SrMg2InGe (space group I4mm, No. 107), magnesium-site gold (AuMg), 1 in 10
functional: DFT-PBEsol
density of states within about 0.4 eV of the Fermi level: 0.268 states/eV per atom

BaIr2GaSn (space group P4/nmm, No. 129)
functional: vdW-DF2
density of states within about 0.4 eV of the Fermi level: 0.470 states/eV per atom

TaPt2SSe5 (space group Cm, No. 8), neutral platinum vacancy (VPt) (next to 1 S and 5 Se), 36-atom cell
functional: r2SCAN+rVV10
density of states within about 0.4 eV of the Fermi level: 0.264 states/eV per atom

LaRhSn2 (space group C2/m, No. 12), lanthanum-site strontium (SrLa) (14-fold site), 1 in 8
functional: DFT (r2SCAN)
density of states within about 0.4 eV of the Fermi level: 0.468 states/eV per atom